Calculated properties

Formula, Symmetry, System, Method, Remark, Result
Y5PdCu4, "P4/mmm, #123", -, PBEsol, -, lowest optical phonon at the zone centre (negative if imaginary) 44.70 cm⁻¹
Sc5In2GaN8, Cm, "neutral In vacancy (site 2 of 2), 32-atom cell", r²SCAN+D3(BJ), "doubtful: the moment doesn't fit the electron count, so bands are partly filled on this k-mesh", calculated widest gap near the Fermi level 1.566 eV; calculated gap between filled and empty levels 0.000 eV
Ba4IrS6, R-3c, -, LAK, "doubtful: the average over energy may be far from the value at the Fermi level itself, and can even change the other way", density of states within about 0.4 eV of the Fermi level 0.621 states/eV per atom
(010) MnZnF4 surface, "P2_1/c, #14", 4.8 Å thin film, HSE06, not the ground state, mean distance to the nearest neighbour 1.988 Å; distance between the film's outermost nuclei 4.427 Å; shortest distance between two atoms 1.943 Å
Hf4C2AsSe, "P-6m2, #187", -, PBEsol, -, density of states within about 0.2 eV of the Fermi level 0.308 states/eV per atom; shear modulus (Hill average) 121.9 GPa; Young's modulus (Hill average) 298.1 GPa; elastic constant C11 306.2 GPa; elastic constant C12 95.24 GPa; elastic constant C13 120.2 GPa
K2NaGa3Te6, C2/m, -, PBEsol, -, density of states within about 0.4 eV of the Fermi level 0.338 states/eV per atom
ZrPtIn5, "P4/mmm, #123", "copper-on-platinum substitution, 1 out of 4", r²SCAN+rVV10, doubtful, substitution energy 1.7 eV
CdCoOS, -, "(100) slab, film thickness ~11 Å, plane indexed on the ordered lattice, Pb replacing the outermost Cd atoms", BEEF-vdW, "doubtful: the cells may differ in a second way, such as a distortion that only some of them made, so their differences needn't come from the stated change", magnetic moment 0.5 μB/atom
413 MAX phase Ti4AlN3, -, "nickel-on-titanium substitution (6-fold site), 4.17% Ni doping", r2SCAN, -, lattice constant a 2.988 Å; lattice constant c 23.35 Å; change in volume per atom 0.311 %
B2 VRu, -, "rhenium-on-vanadium substitution, 1 out of 16", r2SCAN, -, density of states within about 0.4 eV of the Fermi level 1.201 states/eV per atom
(100) InGaNSb surface, "Pmn2_1, #31", 5.7 Å thin film, r2SCAN, -, calculated smallest direct gap 1.059 eV
In4N3P, "Pm, #6", "neutral interstitial phosphorus, supercell size: 32 atoms, reference: pure elements", HSE06, doubtful: it includes the strain energy of another functional's geometry, formation energy 2.1 eV
(010) Sc4FeTe surface, "C2/c, #15", 12.1 Å thin film, optB88-vdW, -, density of states within about 0.2 eV of the Fermi level 1.251 states/eV per atom
Heusler YCu2In, Fm-3m, "(110) surface, 4.6 Å film", PBEsol, -, calculated band gap 0.0 eV
Hf3Zr3Co4Si6, Amm2, "Fe substituting for Co (site 2 of 2), 1 in 12", r²SCAN+rVV10, -, density of states within about 0.4 eV of the Fermi level 0.700 states/eV per atom
SnSTe, "C2, #5", "neutral interstitial hydrogen, calculated in a cell of 24 atoms", r2SCAN, -, density of states within about 0.4 eV of the Fermi level 0.203 states/eV per atom
CsClF2, "C2/m, #12", "neutral fluorine vacancy, calculated in a cell of 32 atoms", r²SCAN+D3(BJ)-ATM, -, net spin moment of the cell 1 μB; largest spin moment on one atom 0.466 μB
TaMo2, "I4/mmm, #139", "iron-on-molybdenum substitution, 1 out of 18", HSE06, -, substitution energy 1.3 eV
YCd2BiO6, "R3, #146", "tungsten-on-bismuth substitution, 1 out of 4", HSE06, "doubtful: the run may have ended in a false, metastable or unconverged electronic or spin state", calculated widest gap near the Fermi level 2.340 eV; calculated gap between filled and empty levels 0.000 eV
CdAs2, "I4_122, #98", "lithium-on-arsenic substitution, 1 out of 16", r²SCAN+rVV10, -, substitution energy 1.1 eV
(100) TiTa8 surface, "I4/mmm, #139", 9.8 Å thin film, vdW-DF, doubtful: it includes the strain energy of another functional's geometry, surface energy 2.5 J/m2
TaNb5Ir2, P-4m2, "neutral Nb-on-Ir antisite, 32-atom cell, from the pure elements", r²SCAN+SOC, doubtful: it includes the strain energy of another functional's geometry, formation energy 2.2 eV
GaAl2PAs2, Immm, -, OFR2, -, density of states within about 0.2 eV of the Fermi level 0.417 states/eV per atom
HfNb3Mo2N6, "P3m1, #156", -, PBEsol+DMFT, -, largest lasting moment of a d shell in the paramagnet 0.159 μB; largest instantaneous moment of a d shell 1.682 μB
PtPd5Ag4, "P4/mmm, #123", -, r2SCAN, "doubtful: a missing or small moment may come from starting with too little spin, or none", density of states within about 0.4 eV of the Fermi level 0.754 states/eV per atom
Ca3MgO4, "P4/mmm, #123", "neutral oxygen vacancy (next to 2 Ca and 4 Mg), supercell size: 32 atoms, reference: pure elements", MACE-MPA-0 (machine-learned potential), -, formation energy 6.1 eV
Sc2PdCu, Fm-3m, "neutral Sc vacancy, 32-atom cell", HSE12, -, density of states within about 0.4 eV of the Fermi level 0.505 states/eV per atom
CuZnAs, F-43m, -, MS-PBEl, -, density of states within about 0.2 eV of the Fermi level 0.243 states/eV per atom; mean Fermi velocity 8.590 10⁵ m/s
OsTlOCl4, -, "arsenic-on-oxygen substitution in a sheet, 1 out of 4", HSE12s+SOC, -, density of states within about 0.4 eV of the Fermi level 0.218 states/eV per atom
Ni3GaTe2, P63/mmc, "sheet, 1 layer", HSE06+D3(BJ), -, calculated band gap 0.0 eV
LaCoSi3, I4mm, "(100) surface, 8.3 Å film", r2SCAN, -, work function 3.9 eV
MnFe2Pt2Ni5, "C2/m, #12", "neutral platinum vacancy, calculated in a cell of 30 atoms", r²SCAN+rVV10, -, density of states within about 0.4 eV of the Fermi level 0.570 states/eV per atom; spin polarisation near the Fermi level -46.65 %; net spin moment of the cell 43.3 μB; largest spin moment on one atom 3.744 μB